Computed values

Crystal  Case  Theory  Remark  Quadrupole coupling C_Q of ¹⁷O [MHz]  Field-gradient asymmetry η
a-InGaZnO₄ obtained at a quenching rate of 3 K ps⁻¹  O atom (bonded to 2 In and 2 Zn; 3.59 Å from the defect) at interstitial H (charge -1; as a hydroxyl; nearest metals Zn at 2.3 Å, Zn at 2.5 Å, In at 2.6 Å, In at 2.6 Å and Ga at 3.0 Å)  r²SCAN  such values missed their lab check; a learned potential made the glass; it may ionize in a larger cell; metals trap two of the electrons, and in HSE06 such forms are almost never as stable as charge +1  -3.22  0.59